compound & space group & functional & result \\
\hline
tetragonal La2RuPt3Si4 & P-4m2, No. 115 & r2SCAN & imaginary dielectric function ε2 (interband only) at 0.5 eV 30; imaginary dielectric function ε2 (interband only) at 0.75 eV 33; imaginary dielectric function ε2 (interband only) at 1 eV 34; imaginary dielectric function ε2 (interband only) at 1.25 eV 26; imaginary dielectric function ε2 (interband only) at 1.5 eV 20; imaginary dielectric function ε2 (interband only) at 2 eV 15 \\
orthorhombic TiNbGa2 & Amm2, No. 38 & r2SCAN & imaginary dielectric function ε2 (interband only) at 0.5 eV 30; imaginary dielectric function ε2 (interband only) at 0.75 eV 29; imaginary dielectric function ε2 (interband only) at 1 eV 26; imaginary dielectric function ε2 (interband only) at 1.25 eV 27; imaginary dielectric function ε2 (interband only) at 1.5 eV 23; imaginary dielectric function ε2 (interband only) at 2 eV 19 \\
W3O8 & Cmmm & r²SCAN+U & imaginary dielectric function ε2 (interband only) at 3 eV 0.41; imaginary dielectric function ε2 (interband only) at 5 eV 6.2 \\
orthorhombic BaAg3Ga & Fmm2, No. 42 & r2SCAN & imaginary dielectric function ε2 (interband only) at 3 eV 6.6; imaginary dielectric function ε2 (interband only) at 5 eV 4.4 \\
orthorhombic Sr2AgN & Cmcm, No. 63 & r2SCAN & imaginary dielectric function ε2 (interband only) at 0.5 eV 3.2; imaginary dielectric function ε2 (interband only) at 0.75 eV 0.96; imaginary dielectric function ε2 (interband only) at 1 eV 2.9; imaginary dielectric function ε2 (interband only) at 1.25 eV 12; imaginary dielectric function ε2 (interband only) at 1.5 eV 17; imaginary dielectric function ε2 (interband only) at 2 eV 14 \\
cubic AgIn2S4 & Fd-3m, No. 227 & r2SCAN & imaginary dielectric function ε2 (interband only) at 3 eV 1.2; imaginary dielectric function ε2 (interband only) at 5 eV 10 \\
Ba3YSe4 & Cmmm & r²SCAN+rVV10 & imaginary dielectric function ε2 (interband only) at 3 eV 0.49; imaginary dielectric function ε2 (interband only) at 5 eV 5.1 \\
trigonal LaYZn2Ga2 & P-3m1, No. 164 & r2SCAN & imaginary dielectric function ε2 (interband only) at 3 eV 12; imaginary dielectric function ε2 (interband only) at 5 eV 9.3 \\
BaAg2In2 & I4/mmm & r2SCAN & imaginary dielectric function ε2 (interband only) at 0.5 eV 39; imaginary dielectric function ε2 (interband only) at 0.75 eV 35; imaginary dielectric function ε2 (interband only) at 1 eV 33; imaginary dielectric function ε2 (interband only) at 1.25 eV 28; imaginary dielectric function ε2 (interband only) at 1.5 eV 27; imaginary dielectric function ε2 (interband only) at 2 eV 13 \\
tetragonal Hf3Pd12Au & P4/mmm, No. 123 & r2SCAN & imaginary dielectric function ε2 (interband only) at 0.5 eV 27; imaginary dielectric function ε2 (interband only) at 0.75 eV 22; imaginary dielectric function ε2 (interband only) at 1 eV 21; imaginary dielectric function ε2 (interband only) at 1.25 eV 15; imaginary dielectric function ε2 (interband only) at 1.5 eV 16; imaginary dielectric function ε2 (interband only) at 2 eV 30 \\
Ca2Pt4AlGe3 & P-4m2 & r2SCAN & imaginary dielectric function ε2 (interband only) at 3 eV 6.7; imaginary dielectric function ε2 (interband only) at 5 eV 6.8 \\
Mn3Co8Si5 & Pm-3m & r2SCAN & imaginary dielectric function ε2 (interband only) at 3 eV 23; imaginary dielectric function ε2 (interband only) at 5 eV 7.8 \\
orthorhombic Ag2Ga3Sn & Cmcm, No. 63 & r2SCAN & imaginary dielectric function ε2 (interband only) at 0.5 eV 172; imaginary dielectric function ε2 (interband only) at 0.75 eV 122; imaginary dielectric function ε2 (interband only) at 1 eV 84; imaginary dielectric function ε2 (interband only) at 1.25 eV 58; imaginary dielectric function ε2 (interband only) at 1.5 eV 40; imaginary dielectric function ε2 (interband only) at 2 eV 25 \\
Ti3Pd12Al & P4/mmm & r2SCAN & imaginary dielectric function ε2 (interband only) at 3 eV 27; imaginary dielectric function ε2 (interband only) at 5 eV 6.3 \\
tetragonal VNi2Ru & I-4m2, No. 119 & r2SCAN & imaginary dielectric function ε2 (interband only) at 0.5 eV 101; imaginary dielectric function ε2 (interband only) at 0.75 eV 55; imaginary dielectric function ε2 (interband only) at 1 eV 45; imaginary dielectric function ε2 (interband only) at 1.25 eV 44; imaginary dielectric function ε2 (interband only) at 1.5 eV 43; imaginary dielectric function ε2 (interband only) at 2 eV 45 \\
hexagonal Zr6Ni20P13 & P-6, No. 174 & r2SCAN & imaginary dielectric function ε2 (interband only) at 0.5 eV 67; imaginary dielectric function ε2 (interband only) at 0.75 eV 38; imaginary dielectric function ε2 (interband only) at 1 eV 32; imaginary dielectric function ε2 (interband only) at 1.25 eV 28; imaginary dielectric function ε2 (interband only) at 1.5 eV 24; imaginary dielectric function ε2 (interband only) at 2 eV 18 \\